Simulation summary

We ran HSE06 on the (F(C) + Sc(Si)) complex in 4H-silicon carbide (4H polytype, charge +1, spin 1/2, on the hexagonal site of C and the quasi-cubic site of Si, about Cs symmetry, nucleus: C with 4 Si at 1.87 to 1.89 Å, 4.57 Å from the atom with the most spin) and found that its isotropic HFCC for ¹³C is 14.6 MHz, its anisotropic ¹³C HFC A_aniso (A∥ = A_iso + 2A_aniso) is 1.87 MHz, its Voronoi spin population of the atom is 0.019 electrons, its integrated s spin density inside the atomic PAW sphere is 0.002 electrons and its Np↑ − Np↓ in the atom's PAW sphere is 0.010 electrons.
When the (B(C) + C(i)) complex in cubic C (carbon) (Fd-3m, No. 227) (charge 0, spin 1/2, about Cs symmetry, nucleus: C with 4 C at 1.44 to 1.58 Å, 2.2 Å from the atom with the most spin, mean of 2 alike) is calculated with HSE06, the isotropic HFCC for ¹³C is 70.7 MHz, the anisotropic ¹³C HFC A_aniso (A∥ = A_iso + 2A_aniso) is 6.28 MHz, the Voronoi spin population of the atom is 0.047 electrons, the integrated s spin density inside the atomic PAW sphere is 0.010 electrons and the Np↑ − Np↓ in the atom's PAW sphere is 0.029 electrons.